NbW₂ (I4/mmm) by DFT (r2SCAN) -> Nb 4d PDOS per atom integrated over occupied states 4.3, normalized first moment of the occupied Nb 4d projected density of states about EF -2.35 eV, W 5d PDOS per atom integrated over occupied states 4.9, normalized first moment of the occupied W 5d projected density of states about EF -2.47 eV
InBS₂ (R3̄m) by DFT (r2SCAN) -> bulk modulus divided by modulus of rigidity 1.80, compressional wave velocity 3.02 km s⁻¹, transverse speed of sound 1.70 km s⁻¹, average speed of sound 1.90 km s⁻¹, Debye temperature (ΘD) 205 K, minimum lattice thermal conductivity 0.47 W m-1 K-1
NaCa2SbCl8 (P2/m) by r2SCAN+rVV10 -> NN Sb–Cl separation 2.65 Å, NN Ca–Cl separation 2.67 Å, NN Na–Cl separation 2.71 Å
CaCo₂As₂ (I4/mmm) by DFT (r2SCAN) -> (ρλ)_max (worst transport axis) 16.2 ×10⁻¹⁶ Ω m², transport spin polarization Pt 40 %